Calculated properties

r2SCAN gives NaBiTi₂O₆ (Imm2) a volume per atom of 11.5 Å³/atom.
r2SCAN predicts that CsCdTlF₄ (I4mm) has a lowest optical phonon frequency at Γ (imaginary shown as negative) of -56.16 cm^-1, a mean clamped-ion dielectric constant of 2.724, a directionally averaged long-wavelength refractive index of 1.650 and an optical anisotropy Δn (ne − no) of 0.002.
PET-OMat-S (machine-learned potential) predicts that Sr₃Hf₂TiPt₆ (Cmmm) has a volume per atom of 21.3 Å³/atom.
HSE06 gives Rb3AuI2 (Immm) a lattice parameter a of 5.198 Å, a cell length b of 7.375 Å, a lattice parameter c of 15.61 Å, a calculated density of 3.924 g/cm^3 and an average nearest-neighbor distance of 3.653 Å.
HLE17 predicts that ZnIn2S2Se2 (P1) has a calculated direct band gap of 1.885 eV.
PBEsol predicts that K₄PdPtH₄ (Cmmm) has an electron effective mass of 0.32 m_e.
PET-OMAD-S (machine-learned potential) predicts that IrCd₂ (Fm3̄m) has a longitudinal sound velocity vl (polycrystalline) of 3.500 km s⁻¹, an aggregate shear-wave velocity VS of 1.264 km s⁻¹ and a θD from elastic constants of 155.8 K.
HSE06 predicts that Sc₂InN₃ (I4/mmm) ((001) biaxial strain, ε = +0.75%) has a calculated direct band gap of 1.665 eV.
HSE06 gives Cu2Ag2Zn (I4/mmm) (on the lattice of Pd2Ag2Zn) a lowest optical phonon frequency at Γ (imaginary shown as negative) of 72.49 cm^-1.
PBEsol gives Zr2InN (R3m) a lowest optical phonon frequency at Γ (imaginary shown as negative) of 84.99 cm^-1.
PET-OMat-S (machine-learned potential) gives LiTlZrF₆ (P312) (fixed LiTlTiF₆ cell) a lowest optical phonon frequency at Γ (imaginary shown as negative) of 54.20 cm^-1.
HSE06 gives In₂Ga₄NP₄As (P1) ((100) biaxial strain, ε = +0.5%) a lowest optical phonon frequency at Γ (imaginary shown as negative) of 70.58 cm^-1.
PET-OMAD-S (machine-learned potential) predicts that ordered Al₀.₅In₀.₅N (P4̄m2) has a Tr(κL)/3 at room temperature of 97.75 W/(m K), a κph(300 K) perpendicular to the c axis of 114.2 W/(m K), a phonon thermal conductivity along the c-axis at room temperature of 64.74 W/(m K) and a κl,avg (300 K, no isotope scattering) of 98.77 W/(m K).
MACE-MPA-0 (machine-learned potential) gives KRhS₂ (R3̄m) a lowest optical phonon frequency at Γ (imaginary shown as negative) of -69.51 cm^-1.
HSE06 gives TiMnRhGe (F4̄3m) ((001) in-plane biaxial strain of +1.6%, no out-of-plane cell relaxation) an average nearest-neighbor distance of 2.594 Å, a d_min(Ge–first shell) of 2.594 Å and a distance from germanium to the furthest atom in its first coordination sphere of 2.594 Å.
SevenNet-l3i5 (machine-learned potential) gives HfTa2NbC4 (P4/mmm) a C44 of 128.5 GPa, a Voigt-Reuss-Hill Poisson ratio ν_VRH of 0.265, a longitudinal sound velocity vl (polycrystalline) of 6.508 km s⁻¹, an aggregate shear-wave velocity VS of 3.679 km s⁻¹ and a θD from elastic constants of 538.0 K.
HSE06 gives CoCuAl (I4mm) a DOS within ~0.2 eV of EF of 0.279 states/eV per atom and an average vF of 7.151 10⁵ m/s.
PBEsol gives Sc2S2Se (Immm) (+2% uniaxial strain along [001]) a strain energy Es of 1.607 meV atom⁻¹ and a tension-positive uniaxial stress of 1.285 GPa.
r2SCAN gives SrPb₂F₆ (Immm) a static dielectric constant κ of 20.3.
PBEsol gives ordered BaTe₁.₅S₀.₅ (P1) a compression modulus of 30 GPa.
LDA predicts that Ti₂W₅ (R3̄m) has a volume per atom of 15.2 Å³/atom.
HSE06+BSE gives RbScC2O6 (R-3) a lowest direct exciton binding energy of 1.706 eV, a lowest bright exciton energy of 4.551 eV and an index of refraction at 589 nm (excitons included) of 1.754.
optB86b-vdW gives SrCu₂ (Fd3̄m) a ΔEf of 0.03 eV/atom.
LMBJ predicts that Na₃In₂GaO₆ (P3̄1m) ([0001] axis strained uniaxially by -1%) has a calculated VBM–CBM gap of 5.03 eV.
SCAN+rVV10 predicts that Cs₂RbTlCl₄ (I4/mmm) ([001] axis strained uniaxially by +2%) has a strain energy Es of 1.648 meV atom⁻¹ and a tension-positive uniaxial stress of 0.774 GPa.
OFR2 gives Mg₃Pd₂AuGa₃ (P6̄2m) a calculated VBM–CBM gap of 0.00 eV.
HSE06 gives Fe₂RuCd₃ (P4/mmm) a calculated VBM–CBM gap of 0.00 eV.
r2SCAN gives Na₂CdSnSTe₃ (Cm) (fixed Na₂ZnSnSTe₃ cell) a calculated direct band gap of 0.797 eV.
MACE-MPA-0 (machine-learned potential) predicts that Sr2Ni2InSn5 (Amm2) has a ΔEf of -0.43 eV/atom.
PET-MAD-S 1.6 (machine-learned potential) gives Ta3HfC4 (Pmmm) a modulus of rigidity (Hill average) of 144.0 GPa, a Young's modulus (Voigt–Reuss–Hill average) of 362.1 GPa, a Voigt-Reuss-Hill Poisson ratio ν_VRH of 0.258, a longitudinal sound velocity vl (polycrystalline) of 5.607 km s⁻¹, an aggregate shear-wave velocity VS of 3.204 km s⁻¹ and a θD from elastic constants of 471.2 K.
MS0 predicts that CoMn₂Ni (P4/mmm) (fixed CoPt₂Ni cell) has a net magnetization of 2.59 μ_B/atom.
PBEsol predicts that FrGe₂F₅ (I4/mmm) has a hole eff. mass (directional harmonic avg.) of 0.542 m_e.